Calculated properties

crystal & theory & remark & result \\
\hline
In$_{0.9375}$Ga$_{0.0625}$As/In$_{0.3125}$Al$_{0.25}$Ga$_{0.4375}$As$_{0.3125}$Sb$_{0.6875}$ heterostructure (substrate: In$_{0.9375}$Al$_{0.0625}$As(001)) & HSE06 + SOC & - & electron barrier from the first layer into the second 0.825 eV; hole barrier from the first layer into the second -0.423 eV; computed first layer's gap 0.315 eV; computed second layer's gap 0.717 eV \\
Si$_{0.8125}$Ge$_{0.1875}$/silicon heterostructure (substrate: Si$_{0.90625}$Ge$_{0.09375}$(001)) & HSE06 + SOC & - & electron barrier from the first layer into the second -0.114 eV; hole barrier from the first layer into the second 0.156 eV; computed first layer's gap 1.025 eV; computed second layer's gap 1.067 eV \\
AlAs$_{0.75}$P$_{0.25}$/AlAs$_{0.5625}$P$_{0.4375}$ heterostructure (substrate: AlAs$_{0.75}$P$_{0.25}$(001)) & HSE06 + SOC & - & electron barrier from the first layer into the second -0.098 eV; hole barrier from the first layer into the second 0.078 eV; computed first layer's gap 1.999 eV; computed second layer's gap 1.979 eV \\
Zn$_{0.625}$Cd$_{0.375}$Se$_{0.4375}$Te$_{0.5625}$/zinc telluride heterostructure (substrate: GaSb(001)) & HSE06 + SOC & - & electron barrier from the first layer into the second 0.723 eV; hole barrier from the first layer into the second -0.269 eV; computed first layer's gap 1.506 eV; computed second layer's gap 1.959 eV \\
AlAs0.4375P0.4375Sb0.125/In0.0625Al0.9375As on In0.0625Al0.9375As(001) & HSE06 + SOC & - & electron barrier from the first layer into the second 0.209 eV; hole barrier from the first layer into the second 0.097 eV; computed first layer's gap 1.667 eV; computed second layer's gap 1.973 eV \\
CaSnO3/CaHf0.75Ge0.25O3 on CaHf0.75Ge0.25O3(001) & a dielectric-dependent hybrid + SOC & this method failed a lab check: barrier for electrons & electron barrier from the first layer into the second 1.828 eV \\
In0.125Al0.625Ga0.25As0.4375P0.5625/GaAs0.875P0.125 on AlAs(001) & HSE06 + SOC & - & electron barrier from the first layer into the second -0.014 eV; hole barrier from the first layer into the second -0.535 eV; computed first layer's gap 1.914 eV; computed second layer's gap 1.365 eV \\
β-Al0.5In0.5GaO3/β-Al1.25In0.5Ga0.25O3 on β-Ga2O3(001) & a dielectric-dependent hybrid + SOC & - & electron barrier from the first layer into the second 0.439 eV; computed first layer's gap 4.815 eV; computed second layer's gap 5.597 eV \\